Computed values

| formula | case | method | Pt–O(ligand carboxyl) bond distance (mean) [Å] | d$_{avg}$(Pt–OH₂) [Å] | total number of HBs donated to the outer solvating waters | count of accepted hydrogen bonds from outer-sphere water |
|---|---|---|---|---|---|---|
| [Pt(C$_{3}$H$_{3}$O$_{4}$)(H$_{2}$O)$_{3}$]+ in water | square planar, singlet, ligand bound by 1 carboxyl O, protonated at carboxyl O; ligand, in any protonation state: malonate | B3LYP-D4/C-PCM with 12 explicit outer waters | 2.014 | 2.046 | 6 | 3 |